Computed values

## BaTiO$_3$–Na$_{0.5}$K$_{0.5}$NbO$_3$ heterointerface (substrate: KSbO$_3$(001))
a dielectric-dependent hybrid with spin–orbit coupling results
remark: this method failed a lab check: barrier for electrons
conduction band offset E$_c$(Na0.5K0.5NbO3) − E$_c$(BaTiO3): -0.405 eV

## Ge$_{0.59375}$Si$_{0.40625}$–Ge heterointerface (substrate: Ge(001))
HSE06 with spin–orbit coupling results
conduction band offset E$_c$(Ge) − E$_c$(Ge0.59375Si0.40625): 0.243 eV
valence band offset E$_v$(Ge0.59375Si0.40625) − E$_v$(Ge): -0.238 eV
computed band gap of Ge0.59375Si0.40625: 0.710 eV
computed band gap of Ge: 0.716 eV

## LaLu$_{0.25}$Sc$_{0.75}$O$_3$–KNbO$_3$ heterointerface (substrate: KNbO$_3$(001))
a dielectric-dependent hybrid with spin–orbit coupling results
remark: this method failed a lab check: barrier for electrons
conduction band offset E$_c$(KNbO3) − E$_c$(LaLu0.25Sc0.75O3): -3.38 eV

## Ga0.1875In0.8125Sb–Al0.1875In0.8125Sb heterointerface (substrate: Ga0.1875In0.8125Sb(001))
HSE06 with spin–orbit coupling results
conduction band offset E$_c$(Al0.1875In0.8125Sb) − E$_c$(Ga0.1875In0.8125Sb): 0.256 eV
valence band offset E$_v$(Ga0.1875In0.8125Sb) − E$_v$(Al0.1875In0.8125Sb): 0.0840 eV
computed band gap of Ga0.1875In0.8125Sb: 0.0865 eV
computed band gap of Al0.1875In0.8125Sb: 0.427 eV

## Hg0.6875Mg0.3125Se0.6875Te0.3125/Hg0.125Zn0.1875Mg0.6875Te on CdS0.3125Te0.6875(001)
HSE06 with spin–orbit coupling results
conduction band offset E$_c$(Hg$_{0.125}$Zn$_{0.1875}$Mg$_{0.6875}$Te) − E$_c$(Hg$_{0.6875}$Mg$_{0.3125}$Se$_{0.6875}$Te$_{0.3125}$): 1.57 eV
valence band offset E$_v$(Hg$_{0.6875}$Mg$_{0.3125}$Se$_{0.6875}$Te$_{0.3125}$) − E$_v$(Hg$_{0.125}$Zn$_{0.1875}$Mg$_{0.6875}$Te): 0.176 eV
computed band gap of Hg$_{0.6875}$Mg$_{0.3125}$Se$_{0.6875}$Te$_{0.3125}$: 0.465 eV
computed band gap of Hg$_{0.125}$Zn$_{0.1875}$Mg$_{0.6875}$Te: 2.21 eV

## K$_{0.5}$Ag$_{0.5}$Nb$_{0.5}$Sb$_{0.5}$O$_3$–KTaO$_3$ heterointerface (substrate: GdScO$_3$(001))
a dielectric-dependent hybrid with spin–orbit coupling results
remark: this method failed a lab check: barrier for electrons
conduction band offset E$_c$(KTaO$_3$) − E$_c$(K$_{0.5}$Ag$_{0.5}$Nb$_{0.5}$Sb$_{0.5}$O$_3$): -0.611 eV

## Si0.375Ge0.625/Si on Ge(110)
HSE06 with spin–orbit coupling results
conduction band offset E$_c$(Si) − E$_c$(Si$_{0.375}$Ge$_{0.625}$): -0.391 eV
valence band offset E$_v$(Si$_{0.375}$Ge$_{0.625}$) − E$_v$(Si): 0.333 eV
computed band gap of Si$_{0.375}$Ge$_{0.625}$: 0.903 eV
computed band gap of Si: 0.845 eV

## K$_{0.5}$Ag$_{0.5}$Ta$_{0.5}$Nb$_{0.5}$O$_3$–PbTiO$_3$ heterointerface (substrate: K$_{0.5}$Ag$_{0.5}$Ta$_{0.5}$Nb$_{0.5}$O$_3$(001))
a dielectric-dependent hybrid with spin–orbit coupling results
remark: this method failed a lab check: barrier for electrons
conduction band offset E$_c$(PbTiO$_3$) − E$_c$(K$_{0.5}$Ag$_{0.5}$Ta$_{0.5}$Nb$_{0.5}$O$_3$): 0.129 eV

## KSb$_{0.5}$Nb$_{0.5}$O$_3$–KTaO$_3$ heterointerface (substrate: GdScO$_3$(001))
a dielectric-dependent hybrid with spin–orbit coupling results
remark: this method failed a lab check: barrier for electrons
conduction band offset E$_c$(KTaO3) − E$_c$(KSb0.5Nb0.5O3): -0.618 eV

## Ga0.5In0.5P–AlAs heterointerface (substrate: Ga0.5In0.5P(001))
HSE06 with spin–orbit coupling results
conduction band offset E$_c$(AlAs) − E$_c$(Ga0.5In0.5P): -0.0355 eV
valence band offset E$_v$(Ga0.5In0.5P) − E$_v$(AlAs): 0.0843 eV
computed band gap of Ga0.5In0.5P: 1.94 eV
computed band gap of AlAs: 1.98 eV

## Al0.8125In0.1875As–GaAs heterointerface (substrate: Al0.8125In0.1875As(001))
HSE06 with spin–orbit coupling results
conduction band offset E$_c$(GaAs) − E$_c$(Al0.8125In0.1875As): -0.367 eV
valence band offset E$_v$(Al0.8125In0.1875As) − E$_v$(GaAs): -0.533 eV
computed band gap of Al0.8125In0.1875As: 1.97 eV
computed band gap of GaAs: 1.07 eV

## In0.125Al0.875As0.25Sb0.75/In0.5Al0.5As0.5Sb0.5 on AlSb(001)
HSE06 with spin–orbit coupling results
conduction band offset E$_c$(In$_{0.5}$Al$_{0.5}$As$_{0.5}$Sb$_{0.5}$) − E$_c$(In$_{0.125}$Al$_{0.875}$As$_{0.25}$Sb$_{0.75}$): -0.426 eV
valence band offset E$_v$(In$_{0.125}$Al$_{0.875}$As$_{0.25}$Sb$_{0.75}$) − E$_v$(In$_{0.5}$Al$_{0.5}$As$_{0.5}$Sb$_{0.5}$): 0.0440 eV
computed band gap of In$_{0.125}$Al$_{0.875}$As$_{0.25}$Sb$_{0.75}$: 1.34 eV
computed band gap of In$_{0.5}$Al$_{0.5}$As$_{0.5}$Sb$_{0.5}$: 0.953 eV

## MgS–MgSe$_{0.375}$S$_{0.625}$ heterointerface (substrate: Hg$_{0.3125}$Mg$_{0.6875}$S(001))
HSE06 with spin–orbit coupling results
conduction band offset E$_c$(MgSe0.375S0.625) − E$_c$(MgS): -0.0804 eV
valence band offset E$_v$(MgS) − E$_v$(MgSe0.375S0.625): -0.442 eV
computed band gap of MgS: 4.44 eV
computed band gap of MgSe0.375S0.625: 3.92 eV

## β-Ga$_2$O$_3$–β-AlGa$_{0.5}$In$_{0.5}$O$_3$ heterointerface (substrate: β-Ga$_2$O$_3$(010))
a dielectric-dependent hybrid with spin–orbit coupling results
conduction band offset E$_c$(β-AlGa0.5In0.5O3) − E$_c$(β-Ga2O3): 0.0607 eV
computed band gap of β-Ga$_2$O$_3$: 5.04 eV
computed band gap of β-AlGa0.5In0.5O3: 5.14 eV

## InSb$_{0.1875}$P$_{0.8125}$–InP heterointerface (substrate: InP(110))
HSE06 with spin–orbit coupling results
conduction band offset E$_c$(InP) − E$_c$(InSb0.1875P0.8125): 0.0159 eV
valence band offset E$_v$(InSb0.1875P0.8125) − E$_v$(InP): 0.508 eV
computed band gap of InSb0.1875P0.8125: 0.860 eV
computed band gap of InP: 1.38 eV

## Sn$_{0.125}$Ge$_{0.875}$–Ge$_{0.375}$Si$_{0.625}$ heterointerface (substrate: Si$_{0.5}$Ge$_{0.5}$(001))
HSE06 with spin–orbit coupling results
conduction band offset E$_c$(Ge0.375Si0.625) − E$_c$(Sn0.125Ge0.875): -0.231 eV
valence band offset E$_v$(Sn0.125Ge0.875) − E$_v$(Ge0.375Si0.625): 0.857 eV
computed band gap of Ge0.375Si0.625: 0.920 eV